DFT results

Compound  Symmetry  System  Functional  Remark  Result
Zr4S4Te3Se  -  sheet, on the lattice of Sn4S4Te3Se  DFT (PBEsol)  doubtful  electron affinity χ 4.82 eV
potassium hexabromoselenate  Fm$\bar{3}$m, no. 225  -  DFT-LDA  -  effective mass of electrons 0.25 m_0
Ca$_{2}$CoGe$_{2}$O$_{7}$  P$\bar{4}$2$_{1}$m, no. 113  -  PBE+U  -  volume per atom 14.1 A^3/atom
CrTi$_{4}$NbN$_{6}$  P$\bar{3}$m1, no. 164  uniaxial strain ε = +0.5% along [0001]  DFT (PBEsol)  -  unit cell dimension a 2.983 Å; c-axis length 14.59 Å; density ρ 6.208 g cm⁻³; mean NN distance 2.094 Å; distance from chromium to the closest atom in its first coordination shell 2.051 Å; maximum first-shell bond length around chromium 2.051 Å
GeTiCSn  R3m, no. 160  -  DFT-LDA  -  volume per atom 18.3 A^3/atom
CoCuAl3  P3m1  -  SCAN  -  computed energy gap 0.00 eV
Ga$_{2}$TeSe  R3m, no. 160  -2.25% (0001) biaxial strain  DFT-LDA  -  lowest zone-center optical phonon frequency (negative if imaginary) 50.52 1/cm
Ga$_{2}$B$_{2}$N$_{3}$P  Amm2, no. 38  -  PET-OMAD-S (machine-learned potential)  -  volume per atom 10.1 A^3/atom